With v2-sregTM, we obtain for GaBa(100) (space group I4/mmm, #139) (film thickness 3.7 Å) a density of states within about 0.2 eV of the Fermi level of 1.376 states/eV per atom. Calculations on Rh₂MnTi(110) (space group P4/mmm, #123) (film thickness 8.7 Å) with DFT-PBEsol yield a density of states within about 0.2 eV of the Fermi level of 0.771 states/eV per atom, a spin polarisation near the Fermi level of 13.81 % and a largest spin moment on one atom of 3.919 μB. With r2SCAN+D3(BJ), we obtain for AlPtRuTi(110) (space group P4mm, #99) (film thickness 11.1 Å) a density of states within about 0.2 eV of the Fermi level of 0.358 states/eV per atom. With DFT-PBEsol, we obtain for L21 AlPd₂Ti a density of states within about 0.2 eV of the Fermi level of 0.840 states/eV per atom and a mean Fermi velocity of 3.030 10⁵ m/s. Calculations on Zn₂RuSc₂(101) (space group I4/mmm, #139) (film thickness 12.6 Å) with SG4 (remark: doubtful) yield a density of states within about 0.2 eV of the Fermi level of 0.453 states/eV per atom. Calculations on Pt₂FeZr₅(100) (space group Pbam, #55) (film thickness 10.7 Å) with r2SCAN+rVV10 yield a density of states within about 0.2 eV of the Fermi level of 0.756 states/eV per atom. With vdW-DF, we obtain for Cu₂HfSc₃(110) (space group P4/mmm, #123) (film thickness 6.8 Å) a density of states within about 0.2 eV of the Fermi level of 1.321 states/eV per atom. With optB88-vdW, we obtain for ZnAuCa₄ (space group P4/mmm, #123) a density of states within about 0.2 eV of the Fermi level of 0.814 states/eV per atom. With TASK, we obtain for Pt₂HfSi₂(100) (space group I4/mmm, #139) (film thickness 3.9 Å) a density of states within about 0.2 eV of the Fermi level of 0.294 states/eV per atom. Calculations on CrHfSi(010) (space group Pnma, #62) (film thickness 3.4 Å) with r2SCAN+rVV10 yield a density of states within about 0.2 eV of the Fermi level of 0.484 states/eV per atom. With DFT-HSE06, we obtain for the (110) surface of CaYAgAl (space group F-43m) (5.1 Å film) a density of states within about 0.2 eV of the Fermi level of 0.729 states/eV per atom. Calculations on Zn₂Au₂Pd₅(001) (space group C2/m, #12) (film thickness 11.3 Å) with WC yield a density of states within about 0.2 eV of the Fermi level of 0.624 states/eV per atom. Calculations on AgYSi(100) (space group Pnma, #62) (film thickness 14.1 Å) with HSEsol yield a density of states within about 0.2 eV of the Fermi level of 0.213 states/eV per atom. With HSE12+SOC, we obtain for AlY(001) (space group Cmcm, #63) (film thickness 11.0 Å) a density of states within about 0.2 eV of the Fermi level of 0.556 states/eV per atom. Calculations on Bi₂Ti₃HfP₂(11-20) (space group P3m1, #156) (film thickness 9.2 Å) with DFT-PBEsol yield a density of states within about 0.2 eV of the Fermi level of 0.658 states/eV per atom. With vdW-DF-cx, we obtain for GaNi₂V(110) (space group P4/mmm, #123) (film thickness 7.4 Å) a density of states within about 0.2 eV of the Fermi level of 0.857 states/eV per atom.